r2SCAN+U gives F12 Mn4 Na3 in #204 a mean atoms-in-molecules (AIM) basin volume for Na of 8.6 Å3, a mean atoms-in-molecules (AIM) basin volume for Mn of 9.2 Å3 and a mean atoms-in-molecules (AIM) basin volume for F of 15.1 Å3.
r2SCAN gives Ag1 S3 Sc1 Sn1 in #62 a mean atoms-in-molecules (AIM) basin volume for Ag of 20.8 Å3, a mean atoms-in-molecules (AIM) basin volume for Sc of 10.8 Å3, a mean atoms-in-molecules (AIM) basin volume for Sn of 24.0 Å3 and a mean atoms-in-molecules (AIM) basin volume for S of 26.2 Å3.
r2SCAN predicts that Al2 Cu2 Ni1 Pd1 Zr2 in #115 has a mean atoms-in-molecules (AIM) basin volume for Zr of 13.4 Å3, a mean atoms-in-molecules (AIM) basin volume for Ni of 17.8 Å3, a mean atoms-in-molecules (AIM) basin volume for Pd of 22.3 Å3, a mean atoms-in-molecules (AIM) basin volume for Cu of 16.3 Å3 and a mean atoms-in-molecules (AIM) basin volume for Al of 10.8 Å3.
r2SCAN+rVV10 gives Ba4SiSb4 in P42/nmc a mean atoms-in-molecules (AIM) basin volume for Ba of 31.0 Å3, a mean atoms-in-molecules (AIM) basin volume for Si of 19.5 Å3 and a mean atoms-in-molecules (AIM) basin volume for Sb of 51.9 Å3.
r2SCAN+rVV10 gives Fe3 Fr2 S4 in #72 a mean atoms-in-molecules (AIM) basin volume for Fr of 36.4 Å3, a mean atoms-in-molecules (AIM) basin volume for Fe of 12.7 Å3 and a mean atoms-in-molecules (AIM) basin volume for S of 28.2 Å3.
r2SCAN predicts that Ba1 Mg1 O7 Te2 in #40 has a mean atoms-in-molecules (AIM) basin volume for Ba of 24.0 Å3, a mean atoms-in-molecules (AIM) basin volume for Mg of 5.0 Å3, a mean atoms-in-molecules (AIM) basin volume for Te of 13.0 Å3 and a mean atoms-in-molecules (AIM) basin volume for O of 14.4 Å3.
r2SCAN predicts that Au1 In1 Sr3 in #12 has a mean atoms-in-molecules (AIM) basin volume for Sr of 27.0 Å3, a mean atoms-in-molecules (AIM) basin volume for Au of 45.5 Å3 and a mean atoms-in-molecules (AIM) basin volume for In of 57.5 Å3.
r2SCAN gives Co2 Rh1 Sn3 in #65 a mean atoms-in-molecules (AIM) basin volume for Co of 12.9 Å3, a mean atoms-in-molecules (AIM) basin volume for Rh of 18.4 Å3 and a mean atoms-in-molecules (AIM) basin volume for Sn of 21.3 Å3.